vapor-phase ligand metathesis of MoOCl4 with SiH(CH3)3 giving MoH(O)Cl3 and SiCl(CH3)3
functional: ωB97X-D3(BJ)
length of the newly formed Si–Cl bond in the second product: 2.08 Å
second-product Mayer bond order for the newly created Si–Cl bond: 1.09
charge on the silicon centre in the second product by Hirshfeld partitioning: 0.39 e

transition state of the gas-phase ligand exchange SiHCl3 + Al(N(CH3)2)3 → SiHCl2N(CH3)2 + Al(N(CH3)2)2Cl, via the spin-singlet route
functional: ωB97X-D3(BJ)
r(Si–Cl) for the bond being broken: 2.07 Å
Mayer bond order (MBO) of the Si–Cl bond being broken: 1.05
r(Al–N) for the bond being broken: 1.82 Å
Mayer bond order (MBO) of the Al–N bond being broken: 0.93
forming Si–N bond length: 2.85 Å
Si–N Mayer bond order (forming bond): 0.13